Simulation summary

Q: What does GGA-PBE give for Ca2BC2 (I4/mmm)?
A: The density is 2.46 g/cm³, the energy above competing phases is 150 meV/atom, the cohesive energy is 5.18 eV/atom and the states at Fermi level is 0.47 per eV per atom.

Q: What does GGA-PBE give for Cs2ThCl6 (Fm-3m)?
A: The density is 3.44 g/cm³, the energy above competing phases is 7 meV/atom and the cohesive energy is 4.03 eV/atom.

Q: What does r²SCAN give for Li2CdGe (R-3m)?
A: The density is 4.92 g/cm³, the energy above competing phases is 43 meV/atom, the cohesive energy is 2.31 eV/atom and the states at Fermi level is 0.14 per eV per atom.

Q: What does r²SCAN give for lanthanum copper oxyselenide (P4/nmm)?
A: The density is 6.81 g/cm³, the energy above competing phases is -41 meV/atom and the cohesive energy is 5.52 eV/atom.

Q: What does r2SCAN+rVV10 give for Sc2OCl (R-3m)?
A: The density is 3.98 g/cm³, the energy above competing phases is 326 meV/atom, the cohesive energy is 5.33 eV/atom and the states at Fermi level is 0.73 per eV per atom.

In the lab, InI2 (Pnna) shows a density of 4.71 g/cm³ (298 K).
Q: What does GGA-PBE give for indium diiodide (I4_1)?
A: The density is 3.26 g/cm³ and the cohesive energy is 2.17 eV/atom.

Q: What does r²SCAN give for NaLu3MnF12 (P3)?
A: The density is 6.83 g/cm³, the energy above competing phases is 9 meV/atom and the cohesive energy is 5.60 eV/atom.

Q: What does GGA-PBE give for TiFeH6 (R-3)?
A: The density is 3.92 g/cm³, the energy above competing phases is 265 meV/atom and the cohesive energy is 2.90 eV/atom.